{"compound": "Pd6Zn2B (111) surface", "space_group": "No. 225", "system": "9.1 Å thick film", "method": "HSE06", "calculated band gap [eV]": 0.00}
{"compound": "HfZr2S6", "space_group": "No. 162", "system": "free-standing 2D crystal, 3-layer", "method": "GLLB-SC", "calculated band gap [eV]": 2.29}
{"compound": "YCu2Si2", "space_group": "Fmmm", "method": "LAK", "calculated band gap [eV]": 0.00}
{"compound": "SrNiCu2", "space_group": "R3m", "system": "(11-20) surface, 8.2 Å film", "method": "HSE06", "calculated band gap [eV]": 0.00}
{"compound": "Al6As5N", "space_group": "No. 157", "method": "HSE06", "calculated band gap [eV]": 1.56}
{"compound": "Ti2Ni3Cu (11-20) surface", "space_group": "No. 164", "system": "4.1 Å thick film", "method": "LDA", "calculated band gap [eV]": 0.00}
{"compound": "InGaAlSb3 (010) surface", "space_group": "No. 38", "system": "8.7 Å thick film", "method": "r²SCAN", "calculated band gap [eV]": 0.00}
{"compound": "VIr8 (100) surface", "space_group": "No. 139", "system": "8.1 Å thick film", "method": "GGA-PBEsol", "calculated band gap [eV]": 0.00}